Calculated properties

compound, space group, theory, remark, relative energy vs. the P21/m polymorph [meV per atom]
CaSnS2, P4/mmm, SCAN0, doubtful, -16.30